Calculated properties

crystal; space group; case; functional; remark; result
La-Pd-Cu-In compound La₃Pd₂CuIn₃; P6̄2m, #189; -; PET-OMAD-S (machine-learned potential); -; energy of formation -0.7 eV/atom
Ta-Nb-Pd compound Ta₅Nb₆Pd; Immm, #71; neutral V_Ta defect (site 2 of 3), supercell of 24 atoms; SG4; -; density of states within about 0.4 eV of the Fermi level 1.072 states/eV per atom
scandium zirconium nitride (Sc₂ZrN₂); R3̄m, #166; (112̄0)-oriented surface, 6.4-Å-thick slab; r2SCAN+SOC; doubtful: it includes the strain energy of another functional's geometry; surface energy 2.2 J/m2
orthorhombic silicon diphosphide; Pnma, #62; 2D form, 1-layer; r2SCAN+rVV10; -; mean electron mass 0.26 m_e
nickel silver fluoride (NiAgF₂); R3̄m, #166; (112̄0)-oriented surface, 7.3-Å-thick slab; HISS; -; net moment 0.5 μB/atom
magnesium lanthanum nickel arsenide (MgLaNi₂As₂); C2/m, #12; Pb_Mg defect, 1 out of 4; optPBE-vdW; -; density of states within about 0.4 eV of the Fermi level 0.547 states/eV per atom
hafnium rhodium zinc silicide (HfRh₄Zn₂Si); P4/mmm, #123; -; r2SCAN+D3(BJ); -; density of states within about 0.4 eV of the Fermi level 0.227 states/eV per atom
V-Mn-Zn compound VMn₂Zn; P4/mmm, #123; -; SevenNet-l3i5 (machine-learned potential); "doubtful: it relaxed to a cell whose proportions differ from the given one's by over 8%; without LO-TO splitting"; top optical phonon 285 cm-1
Hf4S4SeTe3; P3m1; Br substituting for S (site 2 of 4), 1 in 12; SevenNet-0 (machine-learned potential); doubtful: it includes the strain energy of another functional's geometry; substitution energy -0.1 eV
211 MAX phase Nb₂AlC; -; Ca_Nb defect, 1 out of 16; GGA-PBEsol; -; density of states within about 0.4 eV of the Fermi level 0.362 states/eV per atom
Pt-Al compound Pt₅Al; C2/m, #12; (110)-oriented surface, 10.9-Å-thick slab; HISS; -; work function 5.2 eV
BeCu2SiTe4; I-42m; Pd substituting for Cu, 1 in 8; r²SCAN; -; calculated gap between filled and empty levels 0.000 eV
PtSe₂Br₂; -; neutral V_Se defect in a sheet, supercell of 20 atoms; HSE; -; "height between the outermost atoms 4.710 Å; mean outward shift of the defect site's first shell of neighbours -0.023 Å; largest shift of a host atom 0.316 Å"
scandium bismuth oxide (Sc₄Bi₂O); I4/mmm, #139; -; r²SCAN; doubtful: it relaxed to a cell whose proportions differ from the given one's by over 8%; lowest optical phonon at the zone centre (negative if imaginary) 63.24 cm⁻¹
Mg₃Y₂Si₃N₈; Pm, #6; -; DFT-LDA; -; "calculated widest gap near the Fermi level 1.117 eV; calculated gap between filled and empty levels 1.117 eV"
zirconium vanadium palladium nitride (Zr₂VPdN); P4/mmm, #123; C_N defect, 1 out of 6; PET-OMat-S (machine-learned potential); -; substitution energy 2.1 eV